{"compound": "Ba3PdSn3", "space_group": "No. 2", "system": "H_i[0] defect, 28-atom cell", "method": "r2SCAN meta-GGA", "remark": "doubtful: this method may have relaxed the cell to another structure than the given one", "density of electronic states g(E) within roughly 0.4 eV on either side of the Fermi level [states/eV per atom]": 0.393}
{"compound": "TiPd2", "space_group": "No. 139", "method": "LAK", "density of electronic states g(E) within roughly 0.4 eV on either side of the Fermi level [states/eV per atom]": 0.569}
{"compound": "ordered Na0.5Li0.5BaNb2O6", "space_group": "No. 139", "method": "MS0", "density of electronic states g(E) within roughly 0.4 eV on either side of the Fermi level [states/eV per atom]": 0.177}
{"compound": "BaCaCoN2", "space_group": "C2/m", "system": "S substituting for N (5-fold site), 25% S", "method": "DFT (PBEsol)", "density of electronic states g(E) within roughly 0.4 eV on either side of the Fermi level [states/eV per atom]": 0.523, "spin polarisation of the electronic states near the Fermi level [%]": -27.74, "net spin magnetization integrated over the cell [μ_B]": 1.54, "maximum spin magnetic moment on a single atom [μ_B]": 0.658}
{"compound": "Ti3B2", "space_group": "No. 127", "method": "DFT-LDA", "density of electronic states g(E) within roughly 0.4 eV on either side of the Fermi level [states/eV per atom]": 0.974}
{"compound": "Ti5Si", "space_group": "No. 155", "method": "HSE06 hybrid DFT", "density of electronic states g(E) within roughly 0.4 eV on either side of the Fermi level [states/eV per atom]": 0.535}
{"compound": "V5Cr", "space_group": "No. 65", "system": "Mn_V defect (site 2 of 3), 20% Mn", "method": "AM05", "density of electronic states g(E) within roughly 0.4 eV on either side of the Fermi level [states/eV per atom]": 0.972}
{"compound": "WTlOBr4", "space_group": "No. 12", "system": "Va_Br[0] defect (site 1 of 2), 28-atom cell", "method": "HSE03+SOC", "density of electronic states g(E) within roughly 0.4 eV on either side of the Fermi level [states/eV per atom]": 0.412}
{"compound": "tetragonal Pt3Al", "space_group": "No. 127", "system": "Fe_Al defect, 1 in 8", "method": "DFT (PBEsol)", "density of electronic states g(E) within roughly 0.4 eV on either side of the Fermi level [states/eV per atom]": 0.572, "spin polarisation of the electronic states near the Fermi level [%]": -1.76, "net spin magnetization integrated over the cell [μ_B]": 4.639, "maximum spin magnetic moment on a single atom [μ_B]": 3.385}
{"compound": "TaSi2C3", "space_group": "Cm", "system": "neutral Si vacancy (site 4 of 4), 36-atom cell", "method": "DFT (PBEsol)", "remark": "doubtful: the cell isn't fully relaxed", "density of electronic states g(E) within roughly 0.4 eV on either side of the Fermi level [states/eV per atom]": 0.170}
{"compound": "LaMn2BSi2", "space_group": "No. 123", "method": "v2-sregTM", "density of electronic states g(E) within roughly 0.4 eV on either side of the Fermi level [states/eV per atom]": 0.475, "spin polarisation of the electronic states near the Fermi level [%]": -6.41, "maximum spin magnetic moment on a single atom [μ_B]": 1.096}
{"compound": "Mn4CrO8", "space_group": "No. 12", "system": "Ni_Mn defect (site 2 of 3), 1 in 8", "method": "HSE06 hybrid DFT", "remark": "not the ground state", "density of electronic states g(E) within roughly 0.4 eV on either side of the Fermi level [states/eV per atom]": 0.002, "net spin magnetization integrated over the cell [μ_B]": 33, "maximum spin magnetic moment on a single atom [μ_B]": 4.328}
{"compound": "Zr3Al2", "space_group": "No. 136", "system": "Ti_Zr defect (site 2 of 3), 1 in 24", "method": "HSE06 hybrid DFT", "density of electronic states g(E) within roughly 0.4 eV on either side of the Fermi level [states/eV per atom]": 0.741}
{"compound": "Sc3Pt4In", "space_group": "R-3m", "method": "r2SCAN meta-GGA", "density of electronic states g(E) within roughly 0.4 eV on either side of the Fermi level [states/eV per atom]": 0.487}
{"compound": "W4TeS7", "space_group": "Pm", "method": "r²SCAN+D3(BJ)", "density of electronic states g(E) within roughly 0.4 eV on either side of the Fermi level [states/eV per atom]": 0.226, "energy of mixing ΔE_mix (reference states: WTe2 and WS2, both in space group Pmn21) [meV/atom]": -6.232}
{"compound": "Nb2Pd9Zn", "space_group": "No. 123", "system": "Va_Pd[0] defect (site 2 of 4), 24-atom cell", "method": "HSEsol", "remark": "doubtful: the average over energy may be far from the value at the Fermi level itself, and can even change the other way", "density of electronic states g(E) within roughly 0.4 eV on either side of the Fermi level [states/eV per atom]": 0.375}